Calculated properties

## skutterudite IrAs₃
r²SCAN + SOC results
remark: The undoped crystal's own electrons and holes change the coefficient by 10 μV/K or more up to 10¹⁸ per cm³ at 600 K and up to 10¹⁸ at 900 K, and the second set's often at heavier doping and lower temperature too. Those values hang on the gap, and on giving electrons and holes the same relaxation time. r2SCAN usually makes a gap too narrow. HSE06 gives these bands a gap of 0.78 eV
electrical conductivity per relaxation time σ/τ of the undoped material at room temperature: 0.00064 ×10¹⁸ per Ω m s
electrical conductivity per relaxation time σ/τ of the undoped material at 600 K: 0.11 ×10¹⁸ per Ω m s
electrical conductivity per relaxation time σ/τ of the undoped material at 900 K: 0.69 ×10¹⁸ per Ω m s